Simulation summary

| formula | space group | system | method | remark | result |
|---|---|---|---|---|---|
| TlBaF5 | Pbcm | - | G0W0 with the Bethe-Salpeter equation (from r²SCAN) | - | calculated optical gap E_opt from G_0W_0 plus the Bethe-Salpeter equation 5.05 eV; lowest direct exciton energy (G0W0+BSE) 5.11 eV; calculated Eb of the optical-gap exciton 1.24 eV |
| GeSbSe4 | Cm | - | r²SCAN+rVV10 | - | volumetric mass density 4.98 g cm⁻³; signed distance to the hull of all other phases (positive above) 26 meV atom⁻¹; cohesive energy per atom 3.19 eV per atom |
| tetragonal BaMnCuAsTe | #129 | (0 0 1) facet | r²SCAN+rVV10 | - | surface energy 0.71 J/m2 |
| SrCdInSb2 | R-3m | - | r²SCAN+rVV10 | - | enthalpy of formation -0.62 eV per atom |
| orthorhombic Ti3Nb2Mn5 | #38 | - | r2SCAN meta-GGA | the magnetic order is undecided | net magnetic moment μ 0.25 μB per atom |
| tetragonal ordered Sn0.5Ge0.25Si0.25 | #122 | - | r2SCAN meta-GGA | - | volumetric mass density 5.02 g cm⁻³; signed distance to the hull of all other phases (positive above) 91 meV atom⁻¹; cohesive energy per atom 3.68 eV per atom |
| monoclinic Tl3GaSb4 | #6 | - | r²SCAN+rVV10 | - | G 14 GPa; Young's modulus of elasticity 35 GPa |
| hexagonal RbMo3Se3 | #176 | start: HSE06 | G0W0 from HSE06 | - | smallest direct quasiparticle gap from G0W0 on top of HSE06 0.52 eV; difference between the lowest direct and fundamental band gaps (E_dir − Eg) from G₀W₀ on top of HSE06 0.02 eV |